Crystal, System, Theory, Remark, Absolute IR intensity A per cell (E-field perpendicular to the surface) [km/mol]
α-cristobalite SiO2(101) with 4.9 single silanols per nm², "band of the bend of OH bonded to Si (mixed with the Si-O stretch of OH bonded to Si; motion of the slab's own bonds; the 2nd highest in wavenumber of 3 such; one mode per cell) at the reacting site before the step Hf-O-H* + TiCl4 → Hf-O-TiCl3* + HCl (earlier: HfCl4 binds at O-H and loses Cl as HCl, then H2O replaces the grafted group's Cl with OH, releasing HCl (three times)), 1.6 nm² cell", r2SCAN+rVV10, not checked against measurements, 6.5